crystal; functional; binding energy of the complex [kJ/mol]; insertion barrier [kJ/mol]; reaction energy [kJ/mol]
SiH(NH2) + H3Si–SH insertion reaction; OrbMol (a learned potential, on PBE0 structures); 14.31; 28.10; -151.52
AlF + H3Ge–OH insertion reaction; CCSD(T) (PySCF, basis: jun-cc-pV(T+d)Z, threshold: 3e-05); 43.80; 10.99; -194.26